First-principles data

At the transition-state theory on optB88-vdW//r2SCAN+rVV10 level, the reaction RuO4 → RuO3* + O* at a full inhibitor layer of benzenethiol (bound by PhSH → C6H5* + S* + ½ H2; 1.9 per nm²) on bare ruthenium(0001) (10 Pa gas pressure, 1.57 nm² cell) (remark: not checked against measurements; with estimated vibrations) shows a log10 of the reaction probability per collision (250 °C) of 0.0.

According to r2SCAN+rVV10, the etch step H(g) → H (on its neighbour Ge), with the surface's Ge-Ge parted (the first reaction of H• near the Si-Ge back bond of (*Ge)(*Si)SiH2; once the site has reacted with 1 H2) on Si<sub>0.5</sub>Ge<sub>0.5</sub>(100)-(2×1) slab with every dimer atom bonded to a single H (at a site where one Ge atom starts bonded to Si at 2.39, Ge at 2.43, Ge at 2.44, Ge at 2.45 Å, 1.22 nm² cell) (remark: one random arrangement of the alloy) has a zero-point correction to the reaction energy (from the separated reactants to the product) of 0.18 eV.

According to r2SCAN+rVV10, the etch step (*O)3Si(CH3) + HF(g) + HF(g) → (*O)2SiF(CH3) + *OH + HF(g) (HF breaking the Si-O back bond, with a second HF as the proton's relay) on amorphous SiO2 with 4.1 Si-CH3 per nm² (at the Si that starts bonded to O at 1.61, O at 1.64, O at 1.66 and C at 1.84 Å, whose 1.66 Å bond breaks, 1.45 nm² cell) (remark: one patch of a glass that a learned potential made; one site of one small amorphous model) has a highest occupied level of the slab (before the step, relative to vacuum) of -7.25 eV, a lowest unoccupied level of the slab (before the step, relative to vacuum) of -1.11 eV and a change in the cell's outward dipole (at the transition state, from the surface before the step) of -0.18 e Å.

At the HSE06 level, F on a lattice site (F<sub>Si</sub>) in elemental silicon (atoms exchanged with reservoirs of the pure elements) (remark: not checked against measurements) shows a formation energy with Fermi level in mid gap of 0.19 eV, a most stable charge with Fermi level in mid gap of 0.00 e, a formation energy with Fermi level at valence band top (charge +1) of -0.27 eV, a formation energy with Fermi level at valence band top (charge 0) of 0.19 eV and a formation energy with Fermi level at valence band top (charge -1) of 1.11 eV.

At the r2SCAN on r2SCAN+rVV10 geometries level, the reaction Zr-O + NH3 → Zr-NH2 + H-O of one molecule with one Zr-O bond in glassy ZrO<sub>2</sub> (for one 2.02 Å Zr–O bond chosen for its low-energy transition state, attacked Zr coordinated by 6 O, leaving O by 3 Zr, Zr–O–Zr angles 130° and 132° to that bond) (remark: barely checked against measurements; a learned potential made the glass; other bonds change too; probably about 0.2 eV too low, to judge by coupled cluster on molecules; the search is unsure in glasses with a metal; the attacked bond doesn't fully break) shows a transition-state energy (relative to the free gas and the empty glass) of 0.90 eV.

According to PBEsol on r2SCAN+rVV10 geometries, a vacancy of O at the head-to-tail 90° domain wall on (011) in polar orthorhombic (Pca21) HfO2 (a twin that exchanges b and c, by the operation (a,c,b), charge 0, defect at (0.25, 0.75, 0.75) of the non-polar parent's cell, 3-fold O site, one defect per 74 Å² of wall) (remark: not checked against measurements) has a size of its energy difference between the two domains of 0.002 eV.

At the r2SCAN level, the Σ9(114)[1-10] STGB in an fcc silver bicrystal (remark: this method missed its lab check; a lower structure may exist; may depend on the cell's size) shows a grain boundary energy of 0.35 J/m² and an excess volume per area of 0.13 Å.

At the scalar-relativistic PBE0 level, the isolated neutral Ti–Ta diatomic system (lowest-energy spin-unrestricted solution found) (remark: unlike r2SCAN's) shows a net number of unpaired spins (1.5 Å apart) of 3 and a net number of unpaired spins (1.6 Å apart) of 3.